Simulation summary

formula, symmetry, system, method, calculated band gap [eV], lab value
CdHg5Te6, P31m, -, AM05, 0.00, -
fluorite HfO2, -, -, HSE06@PBE, 5.55, HfO2 (phase not stated): band gap 5.68 eV (approximate value)
MoSSe, -, "atomically thin sheet, uniaxial strain ε_yy = +2%, y in-plane and ⊥ shortest lattice vector", GFN1-xTB (tight binding), 1.12, -
ordered In0.2Ga0.8As, I-4m2, "(110) biaxial strain, ε = -3%", r2SCAN+D3(BJ), 0.75, "In0.2Ga0.8As (alloy, F-43m): band gap 1.13 eV (film, 300 K, direct, epitaxial single crystal on (100) GaAs, n = 1e17 to 1e18 cm-3, electroreflectance)"